formula  space group  functional  remark  result
trigonal Te(10-10)/cubic AlAs(100) interface  -  r2SCAN+rVV10 with HSE06 band edges  -  valence offset (film less substrate) 0.948 eV; conduction offset (film less substrate) -0.620 eV
film of cubic TiN(100) on trigonal MgAl2C2(0001)  -  r2SCAN+rVV10 with HSE06 band edges  this method failed a lab check: a barrier's change between two metals on one substrate  electron barrier 1.52 eV; hole barrier 1.00 eV
AlGaAs (Al fraction 0.625)/InAlP (In fraction 0.25) heterojunction, pseudomorphic on GaAs(001)  -  HSE06 + SOC  -  electron barrier from the first layer into the second -0.401 eV; hole barrier from the first layer into the second 0.496 eV; theoretical first layer's gap 1.95 eV; theoretical second layer's gap 2.05 eV
body-centered tetragonal In(101)/NiAs-type RhTe(10-10) interface, fit 2  -  r2SCAN+rVV10  -  work of separation 1.29 J/m²; shortest distance across 2.68 Å; contact potential -0.787 eV
film of fcc Ni(111) on trigonal La2O3(0001)  -  r2SCAN+rVV10 with HSE06 band edges  this method failed a lab check: a barrier's change between two metals on one substrate  electron barrier 1.52 eV; hole barrier 3.75 eV
monoclinic V2O5(001)/rhombohedral Ba3Nb2O8(0001) interface  -  r2SCAN+rVV10 with HSE06 band edges  -  valence offset (film less substrate) -1.63 eV; conduction offset (film less substrate) -4.98 eV
Fm-3m PbS(111) on P-3m1 SrZn2P2(0001)  -  r2SCAN+rVV10  -  work of separation 0.500 J/m²; shortest distance across 2.45 Å; interface dipole -0.843 eV
fcc Ag(111)/4H SiC(11-20) interface, fit 2  -  r2SCAN+rVV10  -  shortest distance across 2.25 Å; interface dipole -0.617 eV
Na–CdSe(0001) interface  -  r2SCAN  -  interface energy -2.69 J/m²
cubic V3Sn(100)/tetragonal Nb3Si2(100) interface  -  r2SCAN+rVV10  -  work of separation 4.09 J/m²; shortest distance across 2.41 Å; contact potential 0.271 eV
Pna21 ZnSiN2(010) on P-3m1 SrMg2N2(10-11)  -  r2SCAN+rVV10 with HSE06 band edges  -  valence offset (film less substrate) -0.387 eV; conduction offset (film less substrate) 1.55 eV
film of hexagonal Zr(10-11) on palmierite-type Ba3V2O8(01-12), fit 3  -  r2SCAN+rVV10 with HSE06 band edges  this method failed a lab check: a barrier's change between two metals on one substrate  electron barrier 0.722 eV; hole barrier 4.62 eV
tetragonal AlInAs2(100) [zincblende (110)]/tetragonal Cu2S(101) interface  -  r2SCAN+rVV10 with HSE06 band edges  -  valence offset (film less substrate) 0.234 eV; conduction offset (film less substrate) 0.316 eV
trigonal SrMg2O3  P-3m1  r2SCAN  -  work of adhesion to Ag(111) by r2SCAN 0.39 J/m²; energy of the interface with Ag(111) by r2SCAN 1.06 J/m²; wetting ratio with Ag(111) by r2SCAN 0.22
P6/mmm ScB2(10-11) on P63/mcm Zr5Si3(10-10)  -  r2SCAN+rVV10  -  work of separation 3.60 J/m²; shortest distance across 2.24 Å; contact potential 0.221 eV
cubic ScPtSb(110)/cubic BP(110) interface  -  r2SCAN+rVV10 with HSE06 band edges  -  valence offset (film less substrate) 0.842 eV; conduction offset (film less substrate) -0.331 eV